DFT results

| Crystal | Space group | Case | Theory | Remark | Result |
|---|---|---|---|---|---|
| LiSrP₃O₉(011) | P-1, no. 2 | terminated by Li over half a layer of O, SrO and O | r2SCAN | - | E_surf 0.60 J/m² |
| Bi₂Ir₂O₇ pyrochlore | - | dilute Au dopant | r2SCAN | it replaces Bi; with a chemical potential of -1.61 eV for the replaced atom | solution energy relative to the elemental solute 0.74 eV |
| Ag₂NiRhF₈ | P2/m, no. 10 | - | r2SCAN | - | mean atomic volume 13.8 Å³ per atom |
| Ba2ZnBi2 | Ibam | V on Zn's site | HSE06 | - | donor level (+/0) above Ev 0.11 eV; donor level (+/0) below Ec 0.44 eV |
| BaPtSi₃(100) | I4mm, no. 107 | terminated by BaPtSi₃ over BaPtSi₃ | r2SCAN | - | Ba surface-atom displacement along the outward normal, referenced to the slab center 0.21 Å; Pt surface-atom displacement along the outward normal, referenced to the slab center -0.23 Å |
| BaGa₂O(BO₃)₂(01-12) | R32, no. 155 | terminated by O (out of OB) over B (out of OB) and O, from the bulk band edges | r2SCAN | - | VBM depth below vacuum 7.96 eV |
| InGaZnO₄ | P2/m, no. 10 | Li_{Zn}-N_{O} associate, ordered alloy | r2SCAN | Li_Zn–N_O(+4) has rearranged away from the named sites; Li_Zn–N_O(+4) may not be converged; N_O(+4) may not be converged | binding energy of the complex for Li_{Zn}× + N_{O}•••• -> (Li_{Zn}-N_{O})•••• (isolated defects minus complex) 0.66 eV |
| Mn3FeCo4 | P4/mmm | (101) surface, ending in half a plane of Fe over Co | r2SCAN | - | local magnetic moment of the topmost Fe atoms 3.18 μ_B; local magnetic moment of the topmost Co atoms 2.10 μ_B; local magnetic moment of the topmost Mn atoms 3.82 μ_B |
| Ag₂CdSnSe₃S | Cm, no. 8 | vanadium substituting for Sn | r²SCAN+rVV10 with HSE06 band edges | - | donor level (+/0) above Ev 0.27 eV; donor level (+/0) below Ec 0.55 eV |
| Nd₄PdO₇(3-10) | P-1, no. 2 | terminated by O over Nd₃O₅ (out of Nd₆Pd₂O₁₀), Nd and O, from the bulk band edges | r2SCAN | 4f levels left out | electron affinity 3.15 eV |
| SnTaO3 | C2 | N on O's site, site 4c at 0.14 0.03 0.33, in the growth that favours it most | r²SCAN with HSE06 band edges | - | defect formation energy of the +1 charge state for EF at the valence band edge 1.02 eV; defect formation energy of the 0 charge state for EF at the valence band edge 1.08 eV |
| baddeleyite TiO₂ | - | point defect V_{O}, reduced coordinates (0.44, 0.18, 0.65), position 4e | r²SCAN with HSE06 band edges | further charges may be stable | double donor level (2+/+) above Ev 2.88 eV; double donor level (2+/+) below Ec 0.96 eV |
| NaBS₂ | R-3c, no. 167 | point defect V_{S}, reduced coordinates (0.24, 0, 0.25), position 18e | r²SCAN with HSE06 band edges | further charges may be stable | double donor level (2+/+) above Ev 0.29 eV; double donor level (2+/+) below Ec 3.21 eV; donor level (+/0) above Ev 1.86 eV; donor level (+/0) below Ec 1.64 eV; acceptor level (0/-) above Ev 3.33 eV; acceptor level (0/-) below Ec 0.17 eV |
| RbAg3S2 | C2/m | F on S's site, site 4i at 0.2 0 0.7 | HSE06 | - | transition level (+/-) above Ev 0.62 eV; transition level (+/-) below Ec 0.53 eV |
| NaAs4O6Br | Pnma | - | r²SCAN+rVV10 | - | E_exf per unit area 30.7 meV Å⁻²; exfoliation energy per atom 54 meV atom⁻¹; ionization potential (IP) of the isolated layer 6.69 eV; single-layer electron affinity 2.91 eV |
| Ag2FeSnSe4 | Pmn21 | (110) surface, ending in FeSe over Se, from the bulk band edges | HSE06 | - | VBM depth below vacuum 5.69 eV |